## Fe₃Ga (space group Pm-3n, no. 223)
GGA-PBEsol results
net magnetic moment μ: 1.59 μB/atom

## SrMnSb₂ (space group P4/nmm, no. 129), +1.5% biaxial strain parallel to (001)
r²SCAN+SOC results
net magnetic moment μ: 0.00 μB/atom